[WC] BaSr2Ti3O9 (Cmmm): volume per atom = 12 A^3/atom